First-principles data

Formula & Space group & Case & Functional & Remark & Result \\
\hline
gas-phase reaction GeF4(CO) → GeF4 + CO & - & - & r²SCAN-D4//PBE0-D3(BJ) & not checked against measurements; a ligand is only loosely held & BDE at 298 K 6.3 kJ mol⁻¹ \\
methylated amorphous SiO$_{2}$ with 2.8 Si-CH$_{3}$/nm² and 1.4 OH/nm² (model of SiOCH) & - & reaction [C5H9O2]* + Ru(EtCp)2 → EtCp* + [C5H9O2]Ru(EtCp) (Ru(EtCp)2 = bis(ethylcyclopentadienyl)ruthenium) at a full inhibitor layer of pivalic acid (bound by tBuCOOH + OH* → C5H9O2* + H2O; 0.7 per nm²), in-plane cell area 1.45 nm² & r²SCAN+rVV10 & not checked against measurements; a higher saddle may lie on the way; from a constrained structure, not a true saddle; one patch of a glass that a learned potential made; the slab may have a lower form & apparent activation energy relative to the separated reactants 3.57 eV; transition-state energy relative to the adsorbed state 4.31 eV \\
Mo substituting for one Ni atom at a depth of 3.3 Å in Ni/Si-terminated NiSi(010) & - & axes chosen so that b < a < c & r²SCAN+rVV10 on rescaled rev-vdW-DF2 geometries & the same calculation in rev-vdW-DF2 missed its lab check on pure metals & E$_{f}$(Mo_Ni) vs. solid Mo and FM bulk Ni 1.65 eV; ΔE$_{seg}$ (this site minus the equivalent site at 5.0 Å depth) -0.17 eV \\
bare (001)-oriented monoclinic WO$_{3}$ surface & - & ordered monolayer of the amine C8H19N (R-NH2 → RNH2*, R = octyl) & r²SCAN+rVV10 on rev-vdW-DF2 geometries & not checked against measurements; a small difference, which magnifies errors & reaction energy ΔE$_{r}$ per molecule inserted into the monolayer (from 1.84 to 3.69 molecules/nm², negative if downhill) -2.2 eV \\
Ga-site Sn in free-standing GaSe single layer & - & - & r²SCAN+rVV10 & a lower bound, as the guest's own compounds aren't counted; not checked against measurements & E$_{form}$ (neutral, Ga-rich, α-Sn reservoir) 1.79 eV; E$_{form}$ (neutral, Se-rich, α-Sn reservoir) 0.53 eV \\
Si(100)-2×1 fully covered by H–Si–Si–NH$_{2}$ dimers with the same orientation along the row & - & reaction Si-H* + SiMe3(NMe2) → Si-SiMe3* + HNMe2 (SiMe3(NMe2) = (dimethylamino)trimethylsilane), in-plane cell area 1.18 nm² & optB88-vdW//r²SCAN+rVV10 & not checked against measurements & reaction energy to the adsorbed products, relative to the separated reactants -0.44 eV; reaction energy to the fully separated products, referenced to the separated reactants 0.03 eV; energy required to desorb the gaseous product 0.47 eV \\
underdense amorphous InGaZnO$_{4}$ of density 5.24 g/cm³ & - & O atom (bonded to 3 In and 1 Zn; to 3 In without the defect; 3.29 Å from the defect) at an O vacancy holding one H (charge -1; as H on metal; the missing O was bonded to 1 In, 1 Ga and 1 Zn; nearest metals Zn at 1.5 Å, Ga at 1.9 Å, In at 2.2 Å, Zn at 2.7 Å and In at 3.1 Å) & HSE06 on r²SCAN geometries & such values missed their lab check; a learned potential made the glass; metals trap two of the electrons, and in HSE06 such forms are almost never as stable as charge +1 & ¹⁷O C_Q -3.12 MHz \\
hexagonal SiC & P6$_{3}$mc & extrinsic stacking fault (ESF) on (0001) & PBEsol on r²SCAN geometries & not checked against measurements & fault energy per unit area -38.3 mJ/m² \\
amorphous TiO$_{2}$ with 4.1 OH per 100 Å² of surface & - & reaction O-H* + HfCl4 → O-HfCl3* + HCl at a full inhibitor layer of ethanol (bound by EtOH + OH* → C2H5O* + H2O; 4.1 per nm²), less one molecule per cell,, 1.46 nm² supercell, gas pressure 10 Pa & transition-state theory on optB88-vdW//r²SCAN+rVV10 & not checked against measurements; from a constrained structure, not a true saddle; one patch of a glass that a learned potential made; the products lie above the transition state; with estimated vibrations & log10(r$_{net}$ / s⁻¹) per site at 150 °C, competing reactions neglected 0.3; log10(r$_{net}$ / s⁻¹) per site at 250 °C, competing reactions neglected 3.2; log10(r$_{net}$ / s⁻¹) per site at 350 °C, competing reactions neglected 4.0 \\
oxygen vacancy in TaN(001)/a-Al$_{2}$O$_{3}$/TaN(001) stack with 4.8 extra O atoms per nm² & - & in amorphous Al$_{2}$O$_{3}$, 9.5 Å from the outermost electrode layer at interface 1, site with 2 Al nearest neighbours, areal density 8.0×10¹³ cm⁻² & LAK & one site in one model; unstable Bader basins & number of electrons donated to the metal gate by the defect, Bader partitioning -0.01 \\
HfO$_{2}$ with the monoclinic P21/c structure and 6.25% cationic substitution by Ti & - & epitaxially strained to the (111) plane of the polar phase at +1% biaxial strain, in its own lowest-energy orientation, single Hf$_{30}$Ti$_{2}$O$_{64}$ SQS & DFT-PBEsol & not checked against measurements; the monoclinic phase is strongly distorted & smallest pseudocubic lattice constant 5.043 Å; intermediate-length cell edge in the pseudocubic setting 5.154 Å; max(a$_{pc}$, b$_{pc}$, c$_{pc}$) 5.405 Å \\
clean Cu(111) & - & reaction [C6H13S]* + Ru(EtCp)2 → EtCp* + [C6H13S]Ru(EtCp) (Ru(EtCp)2 = bis(ethylcyclopentadienyl)ruthenium) at a full inhibitor layer of hexanethiol (bound by HexSH → C6H13S* + ½ H2; 6.1 per nm²), 1.48 nm² supercell, gas pressure 10 Pa & transition-state theory on optB88-vdW//r²SCAN+rVV10 & not checked against measurements; a structure isn't fully relaxed; an inhibitor lifts off the surface, over an unknown barrier; from a constrained structure, not a true saddle; its electronic state is in doubt; with estimated vibrations & log10[k(250 °C)/s⁻¹] for the adsorbed precursor state reacting -47.8 \\
HfO$_{2}$ in the orthorhombic Pbcn structure with 9.38% Ti substitution on the cation sublattice & - & zero stress, one Hf$_{29}$Ti$_{3}$O$_{64}$ special quasirandom structure (SQS) & r²SCAN+rVV10 & - & cell volume normalized per cation site 35.81 Å³ \\
MgO (bulk) & Fm-3m & etch reaction MgO(s) + 2 HCl(g) + 2 PMe3(g) → MgCl2(PMe3)2(g) + H2O(g) & HSE06-D3(BJ)//r²SCAN+rVV10 & only r2SCAN+rVV10 has a lab check's verdict & energy change of the overall reaction per etched atom -0.61 eV \\
clean W(110) & - & reaction [C6H5N]H* + Hf(OiPr)4 → [C6H5N]Hf(OiPr)3* + iPrOH (Hf(OiPr)4 = tetraisopropoxohafnium) at a full inhibitor layer of aniline (bound by aniline → C6H6N* + ½ H2; 2.0 per nm²), 1.48 nm² supercell, gas pressure 10 Pa & transition-state theory on optB88-vdW//r²SCAN+rVV10 & not checked against measurements; with estimated vibrations & log10(r$_{net}$ / s⁻¹) per site at 150 °C, competing reactions neglected 4.0; log10(r$_{net}$ / s⁻¹) per site at 250 °C, competing reactions neglected 4.0; log10(r$_{net}$ / s⁻¹) per site at 350 °C, competing reactions neglected 4.0 \\
monoclinic ZrO$_{2}$ & P2$_{1}$/c & $\mathrm{Si_{Zr}}$-$\mathrm{C_{O}}$ associate, charge +4, at a 3-fold site of O, C1 symmetry, local vibrational mode: the highest of 3, mainly a stretch of O-C & PBEsol at r²SCAN's lattice & its lab check passed, but had no case like this & harmonic frequency 1498 1/cm \\
tetragonal TiAlN$_{2}$ & I4$_{1}$/amd & point defect $\mathrm{H_{i}}$, other low-energy H position, CN = 1 (N), 1.00 Å to the nearest regular N lattice site & PBEsol on rescaled r²SCAN geometries & not checked against measurements & relative energy (above r2SCAN's most stable site, which has H next to 2 Ti and 4 N and 2 Al; without zero-point energy) 0.12 eV \\
amorphous In-Ga oxide (In:Ga = 1:5) & - & O atom (bonded to 1 In and 2 Ga; 2.89 Å from the defect) at an O vacancy (charge +2; the missing O was bonded to 4 Ga; nearest metals Ga at 2.2 Å, Ga at 2.2 Å, Ga at 2.5 Å, Ga at 2.7 Å and Ga at 3.5 Å) & LAK on r²SCAN geometries & such values missed their lab check; a learned potential made the glass & ¹⁷O C_Q 5.37 MHz \\
AlN & P6$_{3}$mc & periodically ordered alloy containing 1 Ga_Al per 4 Al lattice sites, wurtzite, charge-neutral Al$_{3}$GaN$_{4}$ supercell, space group P3m1, Ga occupying entire (0001) planes, uniaxial tension along [0001], other stress components relaxed & DFT (r2SCAN) & - & length of the most stretched Ga–N bond at 12.5% tensile strain 2.195 Å; length of the most stretched Ga–N bond at 15% tensile strain 2.305 Å; length of the most stretched Ga–N bond at 16.2% tensile strain 2.365 Å; length of the most stretched Ga–N bond at 17.5% tensile strain 2.447 Å \\
a Si dangling bond (backed by three N) with added Cl near the interface of SiO2 on Si3N4 & - & 6.8 Å into the amorphous Si3N4 from interface 1 & DFT (r2SCAN) & one site in one model; one charge is only metastable; the glass itself may hold the carrier; a lower structure may be missing; the same calculation in HSE06 missed its lab check & (+1/0) charge transition level above the VBM of amorphous Si$_{3}$N$_{4}$ -0.22 eV \\
slab of Pca2_1 Hf$_{0.5}$Zr$_{0.5}$O$_{2}$(001) in contact on both sides with the (001) surface of short-circuited tungsten electrodes & - & 8 cation planes thick, ordered alloy, bcc W strained to fit the film, abrupt single-domain model, polarization counted from cubic fluorite, at the interface that the polarization points away from & r²SCAN+rVV10 & not checked against measurements; the electrode is strained by up to 5.2% & distance between the film's outermost cation plane and the first electrode plane 2.83 Å; intralayer buckling of the electrode's 1st layer 0.07 Å; total Bader charge in the interface-side half of the electrode slab 3.16 e/nm²; mean O Bader charge (outermost O sites of the film) -1.26 e; largest outward offset of the film's O from its terminal cation layer 1.33 Å \\
NH$_{2}$/NH-terminated a-Si$_{3}$N$_{4}$ (4.3 NH$_{2}$ nm⁻², 4.3 NH nm⁻²) & - & surface N atom (bonded to 2 H and Si, and to Ti of the adsorbate; donating 2 H bonds to N; 0.8 Å below the adsorbate-free surface's top heavy atom) beside intact adsorbed Ti(NMe2)4, at a coverage of 0.86/nm² & r²SCAN ΔSCF on r²SCAN+rVV10 geometries & its lab check passed, but had no case like this; one small patch, and a learned potential made the glass; the surface is metastable, as it has a lower form; partly dissociated, with a bond stretched by over 18%; a bond of the surface opens & BE(N 1s) relative to E$_{vac}$ of the surface prior to adsorption (single-line experimental calibration) 402.43 eV; N 1s core-level shift with respect to the substrate line 1.41 eV; initial-state contribution to the N 1s core-level shift relative to the substrate peak 1.04 eV; final-state contribution to the N 1s core-level shift relative to the substrate peak 0.37 eV \\
gas-phase dissociative electron attachment e⁻ + HfMeCl → HfMe + Cl⁻ & - & - & ωB97M-V//ωB97X-D3(BJ) & not checked against measurements & minimum energy thermochemically required for the reaction at 0 K 1.59 eV \\
near-interface As vacancy at Al$_{2}$O$_{3}$ on cation-terminated In$_{0.5}$Ga$_{0.5}$As(001) & - & (2 Ga, 2 In)-coordinated site in In$_{0.5}$Ga$_{0.5}$As, d = 1.9 Å from interface 2, lower cation-terminated (001) face in contact with Al$_{2}$O$_{3}$ & hybrid DFT (HSE06) & one site in one model & total spin moment in charge state +1 0.00 μB; d$_{min}$(Ga-In) across the vacancy, q = +1 2.74 Å \\